Simulation summary

crystal & symmetry & functional & remark & electronic DOS in a window of about ±0.2 eV centered on the Fermi energy [states/eV per atom] & average Fermi velocity [10⁵ m/s] & spin polarization near E_F [%] & maximum local spin moment [Bohr magnetons] \\
\hline
CdMnTe2 & P4/mmm & DFT-PBEsol & not the ground state & 0.334 & 6.061 & 18.10 & 4.096 \\